HSE06 with spin-orbit coupling gives YSbS3 in P21/c an E_g,dir − E_g (HSE06+SOC) of 0.63 eV and a HSE06 band gap reduction due to spin-orbit coupling of 0.02 eV.

DFT-r2SCAN gives the (112̄0) face of Cs₂SSe in P31m (remark: may be polar) a surface formation energy of 0.27 J/m².

DFT-r2SCAN predicts that ScCoGe in Pnma has an average formation energy E_f for a vacancy set of 2.23 eV.

r2SCAN+DMFT on the frontier bands at 600 K predicts that orthorhombic O₃TiY (bands: r2scan, kelvin: 600) has an instantaneous local moment √⟨m_z²⟩ from DMFT for the frontier bands of 1 Bohr magnetons.

r2SCAN+rVV10 predicts that the (001) surface of K3Mg2Cl7 in I4/mmm has a surface formation energy of 0.19 J/m².

r2SCAN+rVV10 predicts that As₄Cd₂GeSn in I4̄ has an elongation of the equilibrium crystal shape of 1, a Wulff shape flatness of 1.01, a proportion of the equilibrium particle surface occupied by the dominant facet type of 32 %, a weighted surface energy of the Wulff shape of 0.731 J/m², a formation energy ΔE_f for a 5 nm crystallite of -0.004 eV per atom and an ECS sphericity of 0.96.

RPBE gives the (001) face of Ba₃O₇Ru₂ in I4/mmm an energy of oxygen adsorption with the revised Perdew–Burke–Ernzerhof (RPBE) functional of 2.58 eV.

DFT-r2SCAN gives pyrochlore yttrium dititanate (face: (0 0 1)) a minimum surface energy among terminations of the (001) plane of 1.318 J/m².

r2SCAN+rVV10 predicts that Ag2HgSnTe3S in P1 has a formation energy per atom of -0.17 eV per atom.

r2SCAN+rVV10 gives the (101) face of anti-ThCr2Si2-type BiGd₂O₂ a surface formation energy of 1.02 J/m².

DFT-r2SCAN predicts that MgNi₂₇Si₂₆ in Pm3̄m has a calculated band gap of 0.00 eV.

DD-r2SCANH with spin-orbit coupling predicts that O₈SrTe₃ in P4₂/m has a calculated band gap of 4.47 eV.

r2SCANh predicts that Cd₃Hg₈RuTe₁₂ in P1 has a formation energy per atom of -0.26 eV per atom.

r2SCAN, harmonic predicts that Co13Pd2 in P-1 has a min ω_opt(Γ) (r2SCAN, < 0 if imaginary) of 65 cm⁻¹, a largest vibrational wavenumber at the Brillouin-zone centre (r2SCAN, LO shift omitted) of 292 cm⁻¹, a lowest cell-doubling phonon frequency (r2SCAN, negative if imaginary) of 44 cm⁻¹, a r2SCAN most negative phonon frequency (0 if no imaginary modes) of 0 cm⁻¹, a highest lattice vibrational frequency from the r2SCAN meta-GGA of 304 cm⁻¹ and a ⟨ω_ph⟩ (r2SCAN) of 190 cm⁻¹.

r2SCANh predicts that O₄SeTe in Ima2 has a formation energy per atom of -0.87 eV per atom.

RPBE predicts that the (202̄1) face of As₄Co₆Sc in P6̄m2 has an energy of nitrogen adsorption with the revised Perdew–Burke–Ernzerhof (RPBE) functional of -0.65 eV.

r2SCAN with independent particles and HSE06's gap, where absorption reaches 1 per μm predicts that YSGG garnet (gap: HSE06, wavelength: 589, thickness: 500) has an absorption onset (α = 1 μm⁻¹) of 5.54 eV.

DFT-r2SCAN predicts that the (201̄) face of AlO₄W in C2/m (remark: on (20−1), C next to Al, H to O) has a kinetic barrier to dissociation of surface-bound CH₄ with the r2SCAN meta-GGA of 1.12 eV, a dissociative adsorption barrier of gas-phase CH₄ (r2SCAN) of 0.947 eV and a transition-state energy E_TS for dissociative adsorption of CH₄ (r²SCAN) of 0.95 eV.

DFT-r2SCAN predicts that Al₇CoO₃₂Ru₈ in P1̄ has a formation energy per atom of -1.88 eV per atom.

r2SCAN+D4 predicts that ScAl₇C₃₂N₁₆H₃₂Br₂₄ in C2 has a crystal density of 2.66 g/cm^3 and a decomposition energy (negative if stable) of 205 meV atom⁻¹.

DFT-r2SCAN gives the (101̄2) face of ε-niobium nitride a surface formation energy of 1.68 J/m².

DFT-r2SCAN gives the (301) face of Ga₂MgTb₂ in P4/mbm a WF of 3.54 eV.

DFT-r2SCAN predicts that the (010) face of CaSi₃Sr in Cmcm has a surface formation energy of 0.60 J/m².

r2SCAN+rVV10 gives Bi₁₀Sr₁₁ in Immm a formation energy per atom of -1.07 eV per atom.

r2SCAN+rVV10 predicts that BiNiSe in P213 has an elastic shear modulus of 49 GPa and a Young's modulus of elasticity of 125 GPa.

DFT-r2SCAN predicts that the neutral oxygen vacancy in NiO₄V in C2/c has a change in total supercell magnetisation on introducing a vacancy of 2 Bohr magnetons.

DFT-r2SCAN predicts that BiCa₆O₈ in Fm3̄m has an elastic shear modulus of 64 GPa and a Young's modulus of elasticity of 158 GPa.

HSEsol predicts that pyrochlore lutetium stannate has a magnetic moment per atom of 0.00 μB per atom.

RPBE predicts that NZr₆ in P3̄1m (remark: −3.20 eV and −3.32 eV on other faces) has an E_ads of CO (RPBE) of -2.612 eV.

DFT-r2SCAN predicts that the (112̄1) face of Ga₂KPt₃ in P6/mmm has a WF of 3.87 eV.

r2SCANh predicts that As₁₁BiGa₁₆P₄ in I4̄2m has a calculated band-gap energy (incl. SOC) of 1.27 eV, a crystal density of 5.26 g/cm^3 and a decomposition energy (negative if stable) of 23 meV atom⁻¹.

DFT-r2SCAN gives Cs₄CuK₂O₈Si₂ in P4₂/mnm (remark: the magnetic order is undecided) a magnetic moment per atom of 0.06 μB per atom.